First-principles data

Within TASK, a vacant O site near the interface of orthorhombic-phase HfO2(100) on amorphous Al2O3 (at a depth of 5.9 Å inside the orthorhombic HfO2, measured from interface 1, with 3 Hf nearest neighbours) (remark: one site in one model; shallow levels aren't counted; the defect moves or rebonds away from this site) is found to have a lowest-energy charge state with the Fermi level at the valence-band maximum of orthorhombic HfO2 of 2 e and a lowest-formation-energy charge state at the CBM of orthorhombic HfO2 of -2 e.